DFT results

When CuSe (P63/mmc) is measured, the density is 5.99 g/cm³ (298 K).
Task: estimate the DFT (PBEsol) result for cubic copper(II) selenide in F-43m, #216.
Answer: density ρ 5.990 g/cc, average nearest-neighbor distance 2.341 Å, unit-cell parameter a 5.406 Å and d_min(Cu–any atom) 2.341 Å

Q: What does WC give for tetragonal Fe6CoPtNi2 in P4mm, #99?
A: The magnetic moment per atom is 1.88 μB per atom.

Task: estimate the PBE0@PBE result for triclinic Na4TeO5 in P-1, #2 (-2.4% biaxial strain in the (100) plane).
Answer: calculated band gap Eg 4.48 eV

Q: What does DFT (PBEsol) give for tetragonal AgCu in P4/mmm, #123 (remark: without LO-TO splitting)?
A: The maximum zone-center phonon frequency (no LO-TO splitting) is 213 cm⁻¹.

Q: What does DFT (PBEsol) give for a 2D slab of cadmium bromide?
A: The calculated band gap Eg is 3.32 eV.

Task: estimate the DFT (PBE) result for rhombohedral CoNiO2 in R-3m, #166 (-1.2% biaxial strain in the (11-20) plane).
Answer: average volume per atom 9.2 Å³/atom

Q: What does SCAN give for a 2D slab of MoSTe (+3% biaxial strain in its plane) (remark: doubtful)?
A: The conduction band minimum below the vacuum level is 3.78 eV.

Task: estimate the DFT (PBEsol) result for Ta3N5 in Cmcm (-2% biaxial strain in the (001) plane).
Answer: maximum first-shell bond length around nitrogen 2.221 Å and lattice strain perpendicular to the (001) planes 1.675 %